{"formula": "LiBrI6", "sg": "R-3m, rhombohedral", "xc": "PBEsol", "remark": "without LO-TO splitting", "maximum zone-center phonon frequency (no LO-TO splitting) [cm^-1]": 198}
{"formula": "HfPd2In", "sg": "P4/mmm", "case": "+1.6% biaxial strain in the (001) plane", "xc": "optB88-vdW", "remark": "without LO-TO splitting", "maximum zone-center phonon frequency (no LO-TO splitting) [cm^-1]": 156}